When the point defect La$_{Ba}$ in tetragonal BTO is calculated with r2SCAN (remark: the perfect host is probably unstable at 0 K), the distance from the La atom to its nearest neighbour, O (charge +1) is 2.56 Å and the displacement of the La atom from the lattice site (charge +1) is 0.17 Å.
We ran r2SCAN on La on Y's site in YAG (Y3Al5O12) in Ia-3d and found that its distance from the La atom to its nearest neighbour, O (charge -1) is 2.41 Å and its displacement of the La atom from the lattice site (charge -1) is 0.02 Å.
We ran DD-RSH-CAM on La on Nb's site in ferroelectric LiNbO3 in R3c and found that its distance from the La atom to its nearest neighbour, O (charge +4) is 2.25 Å, its displacement of the La atom from the lattice site (charge +4) is 0.35 Å, its distance from the La atom to its nearest neighbour, O (charge +2) is 2.24 Å, its displacement of the La atom from the lattice site (charge +2) is 0.18 Å, its distance from the La atom to its nearest neighbour, O (charge -2) is 2.24 Å and its displacement of the La atom from the lattice site (charge -2) is 0.10 Å.
When the point defect La$_{Al}$ in alpha-aluminum oxide is calculated with HSE06, the distance from the La atom to its nearest neighbour, O (charge +2) is 2.14 Å, the displacement of the La atom from the lattice site (charge +2) is 0.53 Å, the distance from the La atom to its nearest neighbour, O (charge +1) is 2.13 Å, the displacement of the La atom from the lattice site (charge +1) is 0.55 Å, the distance from the La atom to its nearest neighbour, O (charge 0) is 2.12 Å and the displacement of the La atom from the lattice site (charge 0) is 0.55 Å.
We ran r2SCAN on the point defect La$_{Y}$ in cubic yttria in #206 (on the 8a site with 6 O neighbours at a mean 2.28 Å) and found that its distance from the La atom to its nearest neighbour, O (charge -1) is 2.40 Å and its displacement of the La atom from the lattice site (charge -1) is 0.17 Å.